Computed values

Compound	Symmetry	System	Method	Remark	Result
substitutional F on the O site in amorphous Ga-Zn-O (Ga:Zn = 1:1)	-	at an O site with original bond lengths of 1.84 and 1.86 Å (Ga–O) and 1.94 Å (Zn–O)	DFT (r2SCAN)	a learned potential made the glass; not checked against measurements; one site in one model	transition level below conduction band (+1/-1) -0.59 eV
the gas-phase dissociative electron attachment e⁻ + ZnEt(NHMe) → ZnEt + NHMe⁻	-	-	r2SCAN-D4//ωB97X-D3(BJ)	not checked against measurements	thermochemical threshold energy at 0 K 2.71 eV
gaseous SiCl2I	-	name: dichloroiodosilyl radical	ωB97M-V without VV10//ωB97X-D3(BJ)	-	dipole moment 0.60 D
fifth transition state in the aqueous cleavage of the Si-N bond of Si(NHSiH3)2(NH2)-NH2 (a cluster model of silicon nitride) by water (helped by H2PO4⁻)	-	3 further explicit waters, etchant at 1 mol/L, associative path; at this point: Si-O breaks	B3LYP-D4/C-PCM	-	Si-N distance (bond to the leaving group) 1.983 Å; magnitude of the imaginary frequency 61 cm-1
Si0.5Ge0.5(100)-(2×1) with its dimer atoms each bearing one Cl	-	removal of one surface atom as SiCl(g), periodic surface cell, 1.23 nm² in area	r2SCAN+rVV10	not checked against measurements; an upper bound; one random arrangement of the alloy	removal energy (at the easiest site found, with any ligands taken from the surface) 5.52 eV
amorphous InGaZnO4 (cooled at 270 K/ps)	-	Ga atom (bonded to 5 O at 1.86 to 2.19 Å), defect-free, quenched sample 2	r2SCAN with semicore states	such values missed their lab check; a learned potential made the glass	quadrupole coupling C_Q of ⁷¹Ga 22.2 MHz
gaseous Ir(NMe2)	-	name: (dimethylamido)iridium	ωB97M-V//ωB97X-D3(BJ)	not checked against measurements	vertical ionization energy 7.39 eV; vertical electron affinity 0.64 eV; adiabatic electron affinity 0.82 eV; anion vertical detachment energy 1.00 eV
molybdenum	Im-3m, cubic	vacancy-mediated migration of niobium, substitutional on the Mo site, paired with V_Mo	DFT (r2SCAN)	-	Bader charge of Nb (at the transition state) 0.70 e; magnetic moment of Nb (at the transition state) 0.0 μB; relaxation volume (at the transition state) -3.8 Å³; shortest Nb-Mo distance (at the transition state) 2.72 Å
SiH4 on OH/H-terminated Ge(100)-(2×1), one of each per dimer, with the OH groups all on one side of the dimer row	-	molecularly adsorbed at 0.78 per nm²	RPA+rSE@PBEsol//r2SCAN+rVV10	not checked against measurements	adsorption energy (negative if bound) -0.34 eV
the gas-phase ion-pair formation e⁻ + GeH3(NEtMe) → GeH3⁻ + NEtMe⁺ (rearranged) + e⁻	-	-	PBE0-D3(BJ)//ωB97X-D3(BJ)	not checked against measurements	thermochemical threshold energy at 0 K 6.53 eV
single Ni atom on freestanding 1H-WS2 monolayer with one S vacancy in the top S layer	-	adatom arriving from the upper side, at its relaxed position, 80-atom periodic layer	r2SCAN+rVV10	-	highest filled level relative to the vacuum (on the atom's side) -5.76 eV; lowest empty level relative to the vacuum (on the atom's side) -4.23 eV
wurtzite GaN co-doped with Ca (25% of cation sites) and Zr (25% of cation sites)	-	zero stress, single Ga24Ca12Zr12N48 SQS, monodomain state	DFT (r2SCAN)	not checked against measurements	piezoelectric constant e33 2.05 C/m²; piezoelectric constant e31 -0.49 C/m²; piezoelectric constant e15 -0.24 C/m²; piezoelectric constant e31,f of a clamped film -1.93 C/m²
zinc blende Ga0.75Sc0.25N with La on 8.33% of the cation sites	-	stress-free, one quasi-random Ga32Sc12La4N48 cell	HSE06 on r2SCAN+rVV10 geometries	not checked against measurements	energy relative to the wurtzite phase 64.9 meV per formula unit
reaction 3/2 [RhCl(CO)2]2(g) + 11/2 SiH3N(CH3)2(g) → Rh3Si4(s) + 11/2 CH3NCH2(g) + 3/2 SiCl2(g) + 6 CO(g) + 11 H2(g)	-	-	ωB97M(2) with measured sublimation enthalpies and rev-vdW-DF2's formation energy of the solid	the same calculation in ωB97M-V missed its lab check	reaction enthalpy at 298 K 5.40 eV
wurtzite GaN co-doped with Sr (25% of cation sites) and Sn (25% of cation sites)	-	relaxed lattice parameters and positions (zero stress), one Ga24Sr12Sn12N48 SQS, no configurational averaging	DFT-LDA	not checked against measurements	lattice constant a 3.434 Å; lattice constant c 5.455 Å
amorphous Ga2O3 (a-Ga2O3)	-	O atom (bonded to 3 Ga at 1.84 to 2.03 Å) (the lower in coupling of 2 such), pristine, quenched model 1	LAK on r2SCAN geometries	such values missed their lab check; a learned potential made the glass	quadrupole coupling C_Q of ¹⁷O 3.87 MHz